First-principles data

BeNaF₃ [C2/c, monoclinic] by r²SCAN+rVV10 (remark: without LO-TO splitting) → ω_max(Γ) 979 cm⁻¹
Hf₃SiO₈ [Cm, monoclinic] by DFT-r2SCAN (remark: without LO-TO splitting) → ω_max(Γ) 864 cm⁻¹